First-principles data

otherwise H-covered Si(001)-2×1 with rebonded SB steps, reaction GeCl2(g) → GeCl2* (addition to dangling bonds; the Ge atom bridges the two sites) at two neighbouring rebonded atoms at a step's foot (bare Si and bare Si), 4.73 nm² cell by HSE06-D3(BJ)//r2SCAN+rVV10 (remark: r2SCAN+rVV10 missed its lab check on barriers; no saddle was found; other bonds change too) => barrier height referenced to the adsorbed state 0.48 eV
m-hafnium oxide, B_Hf defect, charge 0, spin 1/2, about C1 symmetry, nucleus: B with 3 O at 1.37 to 1.40 Å and 1 Hf at 2.54 Å, part of the defect, 3.39 Å from the atom with the most spin by DD-PBE0 on HSE06 geometries => isotropic ¹¹B hyperfine coupling constant -0.02 MHz, axial part b of the boron-11 hyperfine tensor (where A∥ = a + 2b) 0.52 MHz, CQ(¹¹B) 3.44 MHz, local spin population from Voronoi analysis 0.000 electrons
β-Si3N4(0001) surface terminated with 6.0 OH nm⁻² and 6.0 NH nm⁻², reaction O-H* + Mo(NtBu)2(NMe2)2 → O-Mo(NtBu)(NHtBu)(NMe2)2* (Mo(NtBu)2(NMe2)2 = bis(tert-butylimido)bis(dimethylamido)molybdenum), 1.50 nm² slab cell, gas phase at 10 Pa by transition-state theory on HSE06-D3(BJ)//r2SCAN+rVV10 (remark: r2SCAN+rVV10 missed its lab check on sticking probabilities; a lower path may exist; the product can fall back, so it assumes a further step that takes 1 s; the slab has a lower form; with estimated vibrations) => log10 of the net turnover frequency in s⁻¹ at 150 °C, neglecting competing reactions -4.3, log10 of the net turnover frequency in s⁻¹ at 250 °C, neglecting competing reactions -6.9, log10 of the net turnover frequency in s⁻¹ at 350 °C, neglecting competing reactions -8.6, log10 of the net turnover frequency in s⁻¹ at 450 °C, neglecting competing reactions -9.9
Ru (0001), bare, reaction [C4H9S]* + CoCp(CO)2 → C5H5* + [C4H9S]Co(CO)2 (CoCp(CO)2 = dicarbonyl(cyclopentadienyl)cobalt) at a full inhibitor layer of butanethiol (bound by BuSH → C4H9S* + ½ H2; 5.7 per nm²), A = 1.57 nm² per cell by rev-vdW-DF2//r2SCAN+rVV10 (remark: not checked against measurements; a higher saddle may lie on the way; an inhibitor lifts off the surface, over an unknown barrier; from a constrained structure, not a true saddle; includes a rearrangement of the surface; other bonds change too; the products lie above the transition state; the top may be a constrained point on the way into the layer) => apparent activation energy relative to the separated reactants 1.99 eV
clean monoclinic ZrO2(-111) surface, Cl atom (in ClMoO2; bonded to Mo) of the adsorbed product of the step MoO2Cl2 → MoO2Cl* + Cl*, adsorbed at a surface density of 0.75 × 10¹⁴ per cm² by HSE06 ΔSCF on r2SCAN+rVV10 geometries (remark: its lab check passed, but had no case like this; the product may have lower forms) => chlorine 2p3/2 ionisation energy referred to the adsorbate-free surface's vacuum level after calibration against a single measured line 204.78 eV
amorphous In-Ga-Zn-O (In:Ga:Zn = 2:3:1), O atom (bonded to 2 In and 1 Ga; 2.95 Å from the defect) at an O vacancy (charge 0; the missing O was bonded to 1 In, 1 Ga and 1 Zn; nearest metals Ga at 1.4 Å, Zn at 2.0 Å, In at 2.0 Å, In at 3.3 Å and Zn at 3.4 Å) by LAK on r2SCAN geometries (remark: such values missed their lab check; a learned potential made the glass) => nuclear quadrupole coupling constant C_Q of ¹⁷O 3.78 MHz
amorphous In-Ga-Zn-O (In:Ga:Zn = 2:1:1), Ga atom (bonded to 4 O at 1.80 to 1.91 Å) (the lower in coupling of 2 such), defect-free quenched configuration #1 by HSE06 on r2SCAN geometries (remark: such values missed their lab check; a learned potential made the glass) => nuclear quadrupole coupling constant C_Q of ⁷¹Ga 16.9 MHz
amorphous Y2O3, reaction Y-O + HF → Y-F + H-O of one molecule with one Y-O bond, at one 2.21 Å bond picked as typical, with the attacked Y bonded to 6 O, and the leaving O to 4 Y at angles of 94°, 106° and 132° to the bond by PBE0-D3(BJ) on r2SCAN+rVV10 geometries (remark: a learned potential made the glass; the molecule falls apart with no barrier; the attacked bond doesn't fully break) => calculated Eg(Γ) of the product cell 6.02 eV
the aqueous oxidation of the Si-Ge bond of SiH(GeH3)(SiH3)-GeH3 (a cluster model of SiGe) by H2O2, 3 further explicit waters, etchant at 1 mol/L, multistep oxidation by r2SCAN-D4/SMD//B3LYP-D4 (remark: this method missed its lab check; in ωB97M-V/SMD it lies below a neighboring minimum, so is no barrier from that side) => ΔG(separated reactants → TS1) for Si-O formation with 2 H transfers at 25 °C 87.1 kJ mol⁻¹
amorphous In-Ga-Zn-O (In:Ga:Zn = 2:2:1), Ga atom (bonded to 4 O; 2.63 Å from the defect) at interstitial H (charge -1; as a hydroxyl; nearest metals Ga at 2.6 Å, In at 2.6 Å, Ga at 2.6 Å, In at 2.7 Å and Ga at 3.1 Å) by HSE06 on r2SCAN geometries (remark: such values missed their lab check; a learned potential made the glass; it may ionize in a larger cell; metals trap two of the electrons, and in HSE06 such forms are almost never as stable as charge +1) => nuclear quadrupole coupling constant C_Q of ⁷¹Ga -11.4 MHz
Tl3Ca in Pm-3m, No. 221, cell and coordinates from the r²SCAN meta-GGA by HSE06 + Boltzmann transport with a constant mean free path (remark: the same calculation in r2SCAN missed its lab check) => single-band carrier concentration at 295 K from the absolute value of the mean RH 4.33 ×10²² cm⁻³, Hall-effect mobility at 295 K per nm of carrier mean free path 1.43 cm²/Vs
bare (110)-oriented tungsten surface, C atom (bonded to 3 H and C; one of 2 alike) of intact adsorbed iPrOH, adsorbed at a surface density of 0.88 × 10¹⁴ per cm² by PBEsol ΔSCF on r2SCAN+rVV10 geometries (remark: not checked against measurements; the hole is probably overscreened in this small cell) => core-level C 1s binding-energy shift (relative to C bonded to 3 H and C in gaseous iPrOH, after adding the adsorbate-free surface's work function) -0.51 eV